Q: What does r2SCAN meta-GGA give for Cs2Li(OH)3 (P-62m)?
A: The net moment is 0.00 μB/atom.

Q: What does r2SCAN meta-GGA give for LiThSb (P4/nmm)?
A: The net moment is 0.00 μB/atom.